Calculated properties

ωB97M-V/SMD//B3LYP-D4 run on cleavage of the Zr–O bond by H2O2 (O–O bond retained) in water for the Zr(OH)F2-OZr(OH)3 cluster model of ZrO2, 3 additional explicit water molecules, 1 M etchant, pathway in which the metal first binds the incoming group (remark: this method missed its lab check; includes the metal's uptake of water; the metal may hold too few waters; forms with a further bridge, which can be much lower, were left out) finished: electronic energy of the third intermediate relative to the separated reactants (with the bond whole and a new group other than water on the metal) = -189.8 kJ/mol, electronic energy of the fourth transition state relative to the separated reactants (Zr-O breaks) = -128.9 kJ/mol, electronic energy of the product complex relative to the separated reactants = -147.2 kJ/mol
ωB97M-V/SMD//B3LYP-D4 run on SiF3-SiH3 + HO2⁻ reaction in water (Si–Si bond oxidation, silicon cluster model), 3 additional explicit water molecules, 1 M etchant, stepwise oxidation (remark: this method missed its lab check) finished: electronic energy of the third intermediate relative to the separated reactants (adduct) = -119.7 kJ/mol, electronic energy of the fourth transition state relative to the separated reactants (Si-O forms, Si-Si breaks, O-O breaks and H transfer) = -70.7 kJ/mol
ωB97M-V/SMD//B3LYP-D4 run on Si(NHSiH3)F2-NHSiH3 + 2 HF reaction in water (Si–N cleavage, silicon nitride cluster model), associative mechanism, 3 additional explicit waters, preformed etchant complex at 1 mol/L (remark: this method missed its lab check) finished: electronic energy of the third intermediate relative to the separated reactants (adduct) = -56.3 kJ/mol, electronic energy of the fourth transition state relative to the separated reactants (Si-O forms) = -64.6 kJ/mol, electronic energy of the fourth intermediate relative to the separated reactants (adduct) = -135.0 kJ/mol, electronic energy of the fifth transition state relative to the separated reactants (2 H transfers) = -123.9 kJ/mol, electronic energy of the fifth intermediate relative to the separated reactants (adduct) = -136.9 kJ/mol, electronic energy of the sixth transition state relative to the separated reactants (Si-N breaks) = -93.0 kJ/mol